Simulation summary

At the TPSS level, selenium-site arsenic (As$_\text{Se}$) in Sn$_2$S$_3$Se [No. 44] (1 in 4) (remark: doubtful: it includes the strain energy of another functional's geometry) shows a substitution energy of 1.59 eV.
At the PBE+D3(BJ) level, a neutral Br vacancy (next to 1 Ge) in Cs2Ge2Br3I3 [Cm] (30-atom cell, from the pure elements) (remark: doubtful: it includes the strain energy of another functional's geometry) shows a formation energy of 3.17 eV.
At the r2SCAN level, the (11$\bar{2}$0) facet of Cd$_2$HgS$_2$Te [No. 156] (4.3 Å film) shows an electron affinity of 3.80 eV.
At the r2SCAN level, the (111) facet of vacancy-ordered double perovskite Rb$_2$PdCl$_6$ (5.7 Å film) shows a mean distance to the nearest neighbour of 2.567 Å, a distance between the film's outermost nuclei of 2.699 Å and a shortest distance between two atoms of 2.334 Å.